Computed values

formula & space group & observed & functional & result \\
\hline
Ag2HgSiSeS3 & Cm & - & HSE & B (HSE06) 55 GPa; shear modulus (HSE06) 18 GPa; Young's modulus calculated with HSE06 49.4 GPa \\
Cd4TeSe3 & P-43m & - & HSE06+D3 & B (HSE06) 54 GPa; shear modulus (HSE06) 15 GPa; Young's modulus calculated with HSE06 41 GPa; average elastic wave velocity vm 1.796 km s⁻¹; modulus of rigidity for the most compliant shear plane and direction 8.3 GPa \\
SrAlSi5O2N7 & P1 & - & HSE & B (HSE06) 151.8 GPa; shear modulus (HSE06) 74 GPa; Young's modulus calculated with HSE06 191 GPa \\
CeZrF7 & P21 & - & HSE & B (HSE06) 52 GPa; shear modulus (HSE06) 25 GPa; Young's modulus calculated with HSE06 65 GPa \\
Cd3MnTe4 & Pmm2 & - & HSE & B (HSE06) 39.4 GPa; shear modulus (HSE06) 14 GPa; Young's modulus calculated with HSE06 38 GPa \\
InGa2AlO6 & C2/c & - & HSE & B (HSE06) 181.4 GPa; shear modulus (HSE06) 80 GPa; Young's modulus calculated with HSE06 210 GPa \\
ZnBe2Te3 & Cc & - & HSE06+D3 & B (HSE06) 63 GPa; shear modulus (HSE06) 38 GPa; Young's modulus calculated with HSE06 94 GPa; B/G 1.66; modulus of rigidity for the most compliant shear plane and direction 25.8 GPa \\
LaMoO4 & C2/c & - & HSE & B (HSE06) 124.8 GPa; shear modulus (HSE06) 53 GPa; Young's modulus calculated with HSE06 139 GPa \\
ZnIn2SnSb4 & I-42m & - & HSE & B (HSE06) 45 GPa; shear modulus (HSE06) 25 GPa; Young's modulus calculated with HSE06 64 GPa \\
cubic antiperovskite Ca3PN & - & - & HSE & B (HSE06) 68 GPa; shear modulus (HSE06) 58 GPa; Young's modulus calculated with HSE06 135 GPa \\
Ca3Mo2O7 & Cmc21 & - & HSE & B (HSE06) 158 GPa; shear modulus (HSE06) 70 GPa; Young's modulus calculated with HSE06 182 GPa \\
Ti2O3 & C2/c & Ti2O3 (R-3c): bulk modulus = 208 GPa; Ti2O3 (α-Al2O3 type, R-3c): shear modulus = 93.92 GPa (300 K, Hill average of single-crystal constants, ultrasonic pulse) & HSE & B (HSE06) 198 GPa; shear modulus (HSE06) 73 GPa; Young's modulus calculated with HSE06 196 GPa \\
CsAuTe & Pmma & - & HSE06+D3 & B (HSE06) 19 GPa; shear modulus (HSE06) 9 GPa; Young's modulus calculated with HSE06 23 GPa; average elastic wave velocity vm 1.259 km s⁻¹; modulus of rigidity for the most compliant shear plane and direction 6.1 GPa \\
AgScSe2 & P-3m1 & - & HSE06+D3 & B (HSE06) 77 GPa; shear modulus (HSE06) 29 GPa; Young's modulus calculated with HSE06 77 GPa; average elastic wave velocity vm 2.415 km s⁻¹; modulus of rigidity for the most compliant shear plane and direction 22.7 GPa \\
NaGa(SO4)2 & C2/m & - & HSE & B (HSE06) 42 GPa; shear modulus (HSE06) 30 GPa; Young's modulus calculated with HSE06 72 GPa \\
spinel MgRh2O4 & Fd-3m & - & HSE & B (HSE06) 195.8 GPa; shear modulus (HSE06) 66 GPa; Young's modulus calculated with HSE06 178 GPa \\